{"compound": "SiGe₂N₄", "space_group": "I4̄2d", "method": "GGA-PBE", "energy of formation [eV/atom]": -0.32}